Simulation summary

| Compound | Symmetry | Case | Method | Remark | Highest Γ-point phonon frequency [cm-1] | observed |
|---|---|---|---|---|---|---|
| rock-salt NbC | Fm-3m | at 4.5 GPa | PET-MAD-S 1.6 (machine-learned potential) | without LO-TO splitting | 429 | NbC (Fm-3m) at ambient pressure: zone-centre TO phonon 17 THz (zone-centre optical mode, TO and LO not distinguished) |
| rhombohedral ordered Cd0.625Hg0.375S0.875Se0.125 | R3m | - | Stillinger-Weber (force field) | without LO-TO splitting | 378 | - |
| trigonal ordered PbS0.5Se0.5 | P3m1 | - | DFT-PBEsol | without LO-TO splitting | 155 | - |
| CdSiCS | P3m1 | -0.5% uniaxial strain along [0001] | DFT-PBE | without LO-TO splitting | 615 | - |